Calculated properties

Task: estimate the SevenNet-0 (machine-learned potential) result for Zn4SnSiO8 (I-4) (remark: doubtful: the cell and its end members may not have kept one structure).
Answer: energy of mixing ΔE_mix (reference states: Zn2SiO4 and Zn2SnO4, both in space group I-42d) 29.82 meV atom⁻¹